{"formula": "H_i in a-In-Ga-Zn-O (In:Ga:Zn = 1:3:6)", "xc": "DFT-HSE06", "remark": "a learned potential made the glass; not checked against measurements", "site-to-site spread (SD) of the lowest single-hop O–O proton transfer barrier, q = +1 [eV]": 0.22}
{"formula": "the fcc Ir(001) / 6.8 F atoms per nm² / fcc Ir(001) junction", "case": "listed from the bottom up, close-packed rows parallel", "xc": "PBEsol with spin–orbit coupling + Landauer transport", "remark": "the same calculation in r2SCAN missed its lab check on sharp joins of pure metals; an idealized interface; a lower structure may exist", "resistance-area product [fΩ m²]": 0.629, "mean reflection coefficient for electrons [%]": 54.9, "area-normalised Landauer conductance, G/A [×10¹⁵ S/m²]": 0.8737}
{"formula": "gas-phase dissociative ionization e⁻ + CuCp(NH3) → CuCp⁺ + NH3 + 2 e⁻", "xc": "B2GP-PLYP-D3(BJ)//ωB97X-D3(BJ)", "remark": "not checked against measurements", "0 K thermochemical limit for the reaction [eV]": 9.11}
{"formula": "wurtzite AlN co-doped with Zn (16.7% of cation sites) and Hf (16.7% of cation sites)", "case": "(0001) epitaxial film, 0% biaxial strain, alloy modeled by one Al₃₂Zn₈Hf₈N₄₈ SQS", "xc": "DFT-PBEsol", "remark": "the same calculation in HSE06 missed its lab check", "calculated energy gap (counting any defect levels) [eV]": 2.02}